## CsCl-type InLa
PET-OMAD-S (machine-learned potential) results
elastic tensor component C11: 37.71 GPa
elastic tensor component C12: 56.83 GPa
elastic tensor component C44: 28.60 GPa

## purple plague (Al2Au)
PBE results
calculated electronic band gap: 0.0 eV
lab value: band gap = 0 eV (a metal, no gap)